Simulation summary

* Ni5 Pt1 (P-6m2), -1.5% biaxial strain in the (0001) plane: r2SCAN magnetization M 0.68 μ_B/atom
* Zr2Nb2CoIrSi4 (C222): BLYP magnetization M 0.12 μ_B/atom
* CuMoO4-III (P-1), -4.5% biaxial strain in the (010) plane, other dimensions held: LDA (remark: not the ground state) magnetization M 0.00 μ_B/atom
* Ba2 Fe1 O6 Sc1 (Fm-3m): LC-ωPBE (remark: not the ground state) magnetization M 0.30 μ_B/atom
* C1 Co1 Cu1 Y2 (P4/mmm), on the lattice of Y2CoPdC: PBEsol magnetization M 0.00 μ_B/atom
* VFe2 (Immm): PBEsol (remark: doubtful) magnetization M 1.06 μ_B/atom
* L10 MnAl, -2.4% biaxial strain in the (110) plane: SCAN magnetization M 1.29 μ_B/atom
* Fe1 Ge1 Mn2 (F-43m): r2SCAN magnetization M 2.04 μ_B/atom
* D019 WCo3 (P63/mmc), -3% uniaxial strain along [0001], other dimensions held: LDA magnetization M 0.00 μ_B/atom
* Co2 Ge1 Ti1 (Fm-3m), on the lattice of TiCo2Si: PBEsol magnetization M 0.48 μ_B/atom [expt.: unstrained Co2 Ge1 Ti1 (Fm-3m): saturation moment per atom = 0.5 μB (low temperature compared to Tc, SQUID magnetometry)]
* Cd2MnI5Cl (Cm), -3% uniaxial strain along [100]: MVS magnetization M 0.56 μ_B/atom
* Ag2 Cd1 S4 V1 (I-4): r2SCAN+rVV10 magnetization M 0.12 μ_B/atom
* Mn1 Ni2 Pd1 (P4/mmm): HISS magnetization M 1.64 μ_B/atom
* Mn2 O6 Y1 (P-31m): HSE06 magnetization M 0.56 μ_B/atom
* Al2 Fe9 Zn1 (P-3m1): r2SCAN magnetization M 1.85 μ_B/atom
* Ni3 Ti1 (Pm-3m), on the lattice of TiIr3: PBEsol magnetization M 0.00 μ_B/atom
* Ni1 Pd2 Sn1 (Fm-3m), on the lattice of Pd2AgSn: r2SCAN magnetization M 0.14 μ_B/atom
* L12 Fe3Ga (Pm-3m), +1.5% shear strain between [001] and [110]: LDA magnetization M 1.74 μ_B/atom
* Ni2 Pt1 Ru3 (P3m1): WC magnetization M 0.17 μ_B/atom
* Co1 Dy1 Si1 (P4/nmm): PBEsol magnetization M 1.59 μ_B/atom
* Co1 Cu2 O4 Pb1 (P4/mmm): HSE06 (remark: doubtful: the cells may be in different spin or electronic states, so their differences needn't come from the stated change) magnetization M 0.27 μ_B/atom
* C1 Cr2 Ge2 La1 (P4/mmm): HSE06 magnetization M 0.75 μ_B/atom
* Co2 Si1 (P-62m): MS2 magnetization M 0.67 μ_B/atom
* Co4 Ni1 Sc5 (P4/mmm), +2.4% uniaxial strain along [100]: HISS magnetization M 0.17 μ_B/atom